Calculated properties

We ran rev-vdW-DF2 on the TiSi(210) slab with one Sb atom substituted at the Ti site 5.1 Å below its Si/Ti-terminated surface (a > c > b) (remark: this method missed its lab check on pure metals) and found that its substitutional impurity formation energy (μ_Sb set by gaseous SbH3 minus 3/2 H2, μ_Ti by bulk solid Ti) is 3.47 eV.
When the surface reaction CCHCHCHCHC_ads → CCHCHCHCC_ads + H_ads on single-crystal Ir(100) is calculated with rev-vdW-DF2, the r(C···H) of the scissile bond in the transition structure is 1.41 Å, the magnitude of the TS imaginary frequency with the slab atoms held fixed is 666 cm-1, the net charge on the adsorbate at the saddle point (Bader partitioning) is -0.90 e and the ZPE difference between transition state and initial state is -0.12 eV.
We ran LAK on r2SCAN geometries on an O atom (bonded to 1 In, 1 Ga and 2 Zn; 2.81 Å from the defect) at an O vacancy with one H 2.8 Å away (charge -1; as H on metal; the missing O was bonded to 4 In; the metals nearest to the vacant site are In at 1.7 Å, In at 2.0 Å, In at 2.2 Å, In at 2.4 Å and Ga at 3.4 Å) in amorphous oxide with a metal composition of In:Ga:Zn = 3:2:1 (remark: such values missed their lab check; a learned potential made the glass; it may ionize in a larger cell; metals trap two of the electrons, and in HSE06 such forms are almost never as stable as charge +1) and found that its ¹⁷O quadrupolar coupling constant C_Q is 3.40 MHz.
When a Ga atom (bonded to 4 O; 2.53 Å from the defect) at interstitial H (charge -1; as a hydroxyl; nearest metals Ga at 2.5 Å, Zn at 2.5 Å, Ga at 2.5 Å, Ga at 2.7 Å and Ga at 2.8 Å) in amorphous GaZnO_x (Ga/Zn = 2/1) is calculated with r2SCAN (remark: not checked against measurements; a learned potential made the glass; metals trap two of the electrons; without the cell's charged background, about 0.2 eV higher per unit of positive charge; with the core hole its sign may differ), the initial-state contribution to the Ga 1s binding energy shift from the average over Ga atoms in the defect-free film is 0.63 eV and the defect-induced initial-state shift in the Ga 1s binding energy of the same atom is 0.31 eV.
We ran r2SCAN on the recoil ejection of Cl from the surface of (110) surface of copper, initially bare, with 16.7 chlorine atoms added per square nanometer (momentum imparted along the outward normal to Cl lying 2.61 Å below the uppermost atom and held to the surface by 2 Cl-Cu bonds, 0.72 nm² surface cell at 0 K) (remark: this method missed its lab check on differences between elements' cohesive energies) and found that its energy to remove a neutral Cl atom to infinity without relaxation is 4.48 eV.
When a V_N–H complex near the SiO2/polar GaN interface (Ga-face GaN(0001)/SiO2, interface no. 1, 1.3 Å on the GaN side) is calculated with TASK (remark: one site in one model; one charge is only metastable; the passivant doesn't stay bonded at the defect; includes a wider rearrangement of the stack; its depth differs with its charge; the same calculation in HSE06 missed its lab check), the E(0/-1) − EV, with EV of GaN is 4.30 eV and the E(0/-2) − EV, with EV of GaN is 3.46 eV.
We ran LAK on r2SCAN geometries on a Ga atom (bonded to 4 O; 3.88 Å from the defect) at an O vacancy (charge 0; the missing O was bonded to 3 Ga; nearest metals Ga at 1.6 Å, Ga at 1.6 Å, Ga at 2.9 Å, Zn at 3.7 Å and Ga at 3.7 Å) in amorphous GaZnO_x (Ga/Zn = 5/1) (remark: such values missed their lab check; a learned potential made the glass) and found that its C_Q (e²qQ/h) of ⁷¹Ga is 11.3 MHz.
When an Al–Al defect pair (AlSi–AlSi) in sinoite (Si2N2O) (charge 0, spin 1, about C1 symmetry, nucleus: Al with 1 O at 1.68 Å and 3 N at 1.79 to 1.89 Å, part of the defect, 1.86 Å from the atom with the most spin) is calculated with r2SCAN on HSE06 geometries, the ²⁷Al nuclear quadrupole coupling constant (NQCC) is -8.54 MHz and the net spin within the atom's Voronoi cell is -0.007 electrons.